Calculated properties

## Sc₃AlAs₄S₁₆ (space group I4̄)
r2SCAN+D3(BJ)-ATM results
remark: doubtful: the cell and its end members may not have kept one structure
energy of mixing ΔE_mix (reference states: ScAsS₄ and AlAsS₄, both in space group I4̄): 4.904 meV per atom